Bi₂OS₂ (space group C2/m), sheet, layer number N = 1 by r2SCAN+rVV10 -> EA 3.3 eV
In₄Al₃As₂Sb₅ (space group Cm), point defect Pb_In (site 3 of 4), site fraction 1/12 by DFT (PBEsol) (remark: doubtful) -> net spin magnetization integrated over the cell 0.395 Bohr magnetons, maximum local spin moment 0.041 Bohr magnetons
Fe5Pt2PdNi2 (space group P4/mmm), (110) surface, 5.6 Å film by HSE06 hybrid DFT -> computed band gap 0.0 eV
barium vanadium oxide Ba₂VO₄ (space group P2₁/c) by r2SCAN meta-GGA -> maximum local spin moment 0.725 Bohr magnetons